Simulation summary

HISS gives Si on Ga's site with added H near the interface of amorphous Al2O3 on amorphous InGa3Zn2O8 (2.0 Å into the amorphous InGa3Zn2O8 from interface 1) (remark: one site in one model; shallow levels aren't counted; the passivant doesn't stay bonded at the defect; includes a wider rearrangement of the stack; its depth differs with its charge) an energetically favored charge state with the Fermi level at the top of the valence band of amorphous InGa3Zn2O8 of 2 e and an equilibrium defect charge in the n-type limit, E_F = E_C of amorphous InGa3Zn2O8 of 0.00 e.
r2SCAN gives 2 H added to a Ga vacancy near the interface of a-HfO2 deposited on a-InGa3Zn2O8 (3.0 Å into the a-InGa3Zn2O8 from interface 1) (remark: one site in one model; shallow levels aren't counted; the passivant doesn't stay bonded at the defect; includes a wider rearrangement of the stack) an energetically favored charge state with the Fermi level at the top of the valence band of amorphous InGa3Zn2O8 of 2 e and an equilibrium defect charge in the n-type limit, E_F = E_C of amorphous InGa3Zn2O8 of -1 e.